PBEsol on HSE06 geometries gives the phosphorus–vacancy pair (E center) in germanium (at the measured lattice, charge 0, spin 1/2, about Cs symmetry, nucleus: Ge with 4 Ge at 2.44 to 2.48 Å, 2.48 Å from the atom with the most spin, mean of 2 alike) (remark: probably depends on the cell's size; sensitive to the k-mesh; rough, as it's sensitive to the k-mesh; the isotropic part lacks core polarization) an isotropic ⁷³Ge hyperfine coupling a of -7.90 MHz and an axial ⁷³Ge hyperfine coupling b (A∥ = a + 2b) of -1.85 MHz.
r2SCAN on HSE06 geometries gives a pair made of a nitrogen-for-oxygen substitution and a nitrogen-for-oxygen substitution in tetragonal germanium dioxide (charge +1, spin 1/2, about C1 symmetry, nucleus: Ge with 5 O at 1.86 to 1.94 Å and 1 N at 1.96 Å, 2.74 Å from the atom with the most spin) (remark: this charge is never the stable one; the isotropic part lacks core polarization) an isotropic ⁷³Ge hyperfine coupling a of -24.0 MHz and an axial ⁷³Ge hyperfine coupling b (A∥ = a + 2b) of -1.29 MHz.